Relaxed structures from a DFT study of Pt(MeCp)Me3 adsorbed on chlorinated monoclinic HfO2(-111), with 2.3 terminal Cl and 6.9 bridging Cl per nm²

They can include metastable forms and reference structures, such as a clean host or a free molecule. Learned potentials proposed many of the starting structures, and made any amorphous part.

A slab (C9Cl24H16Hf36O60Pt), relaxed in r2SCAN+rVV10 with the first 42 atoms held:
146
Lattice="11.8704 0 0 -4.9449 11.0328 0 0 0 32" pbc="T T F"
Cl 4.511 2.11 5
Cl -1.092 5.788 5.001
Cl 5.171 9.465 5
Cl -0.351 2.509 5.469
Cl 5.913 6.187 5.468
Cl 0.31 9.863 5.469
Cl 7.944 3.608 5.684
Cl 2.34 7.286 5.684
Cl -3.265 10.963 5.684
Cl 7.888 0.628 5.99
Cl 2.283 4.305 5.99
Cl -3.322 7.982 5.99
O 10.39 0.469 7.192
Hf 9.594 2.335 7.177
O 4.785 4.146 7.191
Hf 3.989 6.012 7.177
O -0.821 7.824 7.192
Hf -1.616 9.69 7.177
Hf 3.752 2.41 7.281
Hf -1.853 6.087 7.281
Hf 4.412 9.765 7.281
O 4.139 0.48 7.472
O -1.466 4.158 7.473
O 4.799 7.835 7.473
Hf 6.124 0.074 7.667
Hf 0.519 3.752 7.667
Hf 6.784 7.429 7.666
O 1.78 2.051 7.759
O 8.045 5.729 7.76
O 2.44 9.406 7.759
Hf 0.452 0.42 7.875
Hf 6.717 4.098 7.874
Hf 1.112 7.775 7.874
O 5.896 2.092 8.122
O 0.29 5.77 8.122
O 6.556 9.447 8.122
O -0.585 2.196 8.509
O 5.681 5.873 8.509
O 0.076 9.551 8.509
O 8.383 2.891 8.671
O 2.777 6.569 8.671
O -2.828 10.246 8.671
O 3.76 2.921 9.387
O -1.846 6.599 9.389
O 4.42 10.275 9.388
O 6.624 0.19 9.747
O 1.019 3.869 9.747
O 7.284 7.545 9.748
O 0.229 0.287 9.986
O 6.495 3.967 9.985
O 0.889 7.644 9.985
Hf 5.439 2.032 10.283
Hf -0.167 5.71 10.284
Hf 6.099 9.387 10.284
O -1.414 4.087 10.448
O 4.191 0.408 10.45
O 4.852 7.764 10.451
Hf -0.274 2.315 10.622
Hf 5.993 5.992 10.624
Hf 0.387 9.67 10.623
Hf 8.528 3.477 10.668
Hf 2.923 7.155 10.666
Hf -2.683 10.831 10.667
O 9.672 1.691 10.829
O 4.067 5.369 10.829
O -1.538 9.045 10.83
Hf 8.429 0.062 10.981
Hf 2.824 3.739 10.98
Hf -2.781 7.415 10.983
O 1.755 1.819 11.291
O 8.02 5.497 11.297
O 2.415 9.175 11.295
O 7.238 1.908 11.515
O 1.633 5.587 11.514
O -3.972 9.261 11.518
O 4.497 2.842 11.882
O -1.109 6.519 11.886
O 5.156 10.197 11.884
O -0.126 2.906 12.638
O 6.142 6.582 12.645
O 0.536 10.259 12.643
O 8.846 3.585 12.751
O 3.241 7.265 12.751
O -2.365 10.937 12.751
O 7.976 0.001 13.145
O 2.372 3.679 13.141
O -3.234 7.354 13.149
Hf 1.545 1.678 13.409
Hf 7.814 5.352 13.415
Hf 2.208 9.034 13.412
O 0.208 0.053 13.504
O 6.47 3.736 13.504
O 0.869 7.417 13.505
Hf 7.731 2.024 13.57
Hf 2.126 5.701 13.567
Hf -3.479 9.376 13.572
O 9.716 1.622 13.812
O 4.11 5.3 13.813
O -1.495 8.975 13.818
Hf 4.497 3.369 13.99
Hf -1.103 7.043 13.992
Hf 5.161 10.724 13.989
O 3.461 1.628 14.113
Hf -1.349 3.44 14.143
O -2.142 5.304 14.122
Hf 4.911 7.12 14.138
O 4.125 8.984 14.118
Hf -0.695 10.798 14.137
Cl 5.982 1.465 15.263
Cl 0.384 5.144 15.253
Cl 6.647 8.824 15.272
Cl 0.327 2.167 15.585
Cl 6.577 5.845 15.609
Cl 0.975 9.522 15.607
Cl 8.571 3.259 15.799
Cl 2.984 6.936 15.815
Cl -2.615 10.615 15.819
Cl 3.785 3.661 16.29
Cl -1.81 7.337 16.298
Cl 4.445 11.02 16.291
H -4.698 10.935 18.083
H -1.467 4.84 18.158
C -0.804 4.013 18.366
H 1.203 4.982 18.421
H 9.68 2.246 18.525
C 0.604 4.086 18.5
C 10.682 2.645 18.576
C -0.016 1.884 18.823
C 1.099 2.778 18.791
H 2.136 2.501 18.911
C 0.048 0.41 19.032
H 10.974 0.024 19.416
H 0.844 0.14 19.728
Pt -0.265 3.446 20.566
H 9.542 4.979 21.056
H 1.857 4.643 21.51
H 0.472 5.767 21.546
H 9.21 3.327 21.64
C 9.954 4.123 21.593
C 0.798 4.746 21.753
H 11.192 1.229 21.875
C -0.07 2.105 22.109
H 0.978 1.813 22.193
H -1.659 4.43 22.606
H 0.654 4.535 22.812
H -0.401 2.523 23.059

A slab (C9Cl24H16Hf36O60Pt), relaxed in r2SCAN+rVV10 with the first 42 atoms held:
146
Lattice="11.8704 0 0 -4.9449 11.0328 0 0 0 32" pbc="T T F"
Cl 4.511 2.11 5
Cl -1.092 5.788 5.001
Cl 5.171 9.465 5
Cl -0.351 2.509 5.469
Cl 5.913 6.187 5.468
Cl 0.31 9.863 5.469
Cl 7.944 3.608 5.684
Cl 2.34 7.286 5.684
Cl -3.265 10.963 5.684
Cl 7.888 0.628 5.99
Cl 2.283 4.305 5.99
Cl -3.322 7.982 5.99
O 10.39 0.469 7.192
Hf 9.594 2.335 7.177
O 4.785 4.146 7.191
Hf 3.989 6.012 7.177
O -0.821 7.824 7.192
Hf -1.616 9.69 7.177
Hf 3.752 2.41 7.281
Hf -1.853 6.087 7.281
Hf 4.412 9.765 7.281
O 4.139 0.48 7.472
O -1.466 4.158 7.473
O 4.799 7.835 7.473
Hf 6.124 0.074 7.667
Hf 0.519 3.752 7.667
Hf 6.784 7.429 7.666
O 1.78 2.051 7.759
O 8.045 5.729 7.76
O 2.44 9.406 7.759
Hf 0.452 0.42 7.875
Hf 6.717 4.098 7.874
Hf 1.112 7.775 7.874
O 5.896 2.092 8.122
O 0.29 5.77 8.122
O 6.556 9.447 8.122
O -0.585 2.196 8.509
O 5.681 5.873 8.509
O 0.076 9.551 8.509
O 8.383 2.891 8.671
O 2.777 6.569 8.671
O -2.828 10.246 8.671
O 3.76 2.922 9.389
O -1.846 6.599 9.389
O 4.42 10.277 9.387
O 6.624 0.191 9.747
O 1.019 3.868 9.748
O 7.284 7.545 9.747
O 0.23 0.29 9.986
O 6.495 3.967 9.985
O 0.889 7.643 9.986
Hf 5.438 2.033 10.283
Hf -0.167 5.71 10.285
Hf 6.099 9.387 10.282
O 4.192 0.41 10.448
O -1.413 4.087 10.451
O 4.851 7.764 10.45
Hf -0.272 2.315 10.624
Hf 5.992 5.993 10.623
Hf 0.387 9.671 10.623
Hf 8.528 3.478 10.666
Hf 2.922 7.154 10.667
Hf -2.682 10.833 10.668
O 9.672 1.692 10.83
O 4.067 5.369 10.83
O -1.538 9.047 10.829
Hf 8.429 0.062 10.979
Hf 2.824 3.738 10.982
Hf -2.781 7.417 10.981
O 1.755 1.82 11.297
O 8.02 5.499 11.296
O 2.414 9.175 11.292
O 7.239 1.911 11.514
O 1.633 5.584 11.518
O -3.972 9.264 11.514
O 4.497 2.842 11.885
O -1.109 6.52 11.885
O 5.155 10.195 11.881
O -0.122 2.907 12.644
O 6.141 6.584 12.643
O 0.533 10.262 12.64
O -2.363 10.941 12.75
O 8.847 3.59 12.751
O 3.239 7.262 12.752
O 7.977 0.002 13.141
O 2.372 3.676 13.148
O -3.234 7.358 13.146
Hf 1.55 1.675 13.415
Hf 7.813 5.358 13.412
Hf 2.205 9.035 13.411
O 0.204 0.061 13.498
O 6.474 3.74 13.505
O 0.868 7.409 13.505
Hf 7.732 2.025 13.566
Hf 2.126 5.699 13.571
Hf -3.479 9.381 13.568
O 9.716 1.625 13.809
O 4.11 5.299 13.816
O -1.495 8.979 13.815
Hf 4.503 3.367 13.99
Hf -1.105 7.048 13.995
Hf 5.158 10.725 13.984
O 3.466 1.627 14.121
Hf -1.353 3.445 14.137
O -2.143 5.309 14.122
Hf 4.91 7.122 14.137
O 4.12 8.985 14.117
Hf -0.688 10.796 14.147
Cl 5.992 1.468 15.255
Cl 0.382 5.146 15.27
Cl 6.641 8.822 15.261
Cl 0.31 2.17 15.608
Cl 6.58 5.846 15.608
Cl 0.989 9.523 15.591
Cl 8.591 3.259 15.815
Cl 2.989 6.935 15.82
Cl -2.65 10.621 15.791
Cl 3.792 3.662 16.295
Cl -1.811 7.352 16.296
Cl 4.451 11.026 16.285
H 4.362 1.337 18.049
H 3.369 8.916 18.235
C 4.892 0.437 18.324
H 7.046 1.094 18.375
C 6.312 0.314 18.512
H -1.683 9.967 18.551
C -0.631 10.204 18.586
C 0.413 9.295 18.938
C 1.653 10.004 18.877
C 3 9.421 19.133
H 0.296 8.246 19.164
H 3.724 10.194 19.392
H 2.968 8.689 19.941
Pt 0.325 10.968 20.567
H 4.558 2.438 20.838
C 5.23 1.807 21.422
H 6.236 2.231 21.406
H 2.862 0.142 21.59
H -1.51 9.489 21.696
C -1.234 10.536 21.837
H 2.578 10.705 21.855
C 1.55 10.467 22.138
H 1.46 9.396 22.328
H 4.876 1.77 22.452
H -0.961 10.694 22.879
H 1.297 11.012 23.046
